Q: What does HSE06 hybrid DFT give for Ti7Ge16O48Te (P1)?
A: The volume is 13.1 Å³ per atom.